Computed values

V4GaSi in P4/mmm by PBEsol (remark: doubtful: two programs disagree under PBEsol) → Im(ñ) at 589 nm 3.271
HfScAs in Pmm2 by r2SCAN (remark: doubtful: two programs disagree under PBEsol) → Im(ñ) at 589 nm 2.491